{"formula": "cesium mercury scandium fluoride (CsHgScF6)", "sg": "P312", "case": "keeping the CsHgGaF6 lattice", "xc": "HSE06", "computed direct band gap [eV]": 5.484}
{"formula": "cobalt metagermanate (CoGeO3)", "sg": "R32", "xc": "LDA", "net spin moment [μ_B/atom]": 0.60}
{"formula": "MgLi2SiTe4", "sg": "I-42m", "xc": "r2SCAN", "bulk modulus K [GPa]": 29}
{"formula": "Mn-Rh-Cu compound MnRh2Cu6", "sg": "C2/m", "xc": "r2SCAN", "net spin moment [μ_B/atom]": 0.48}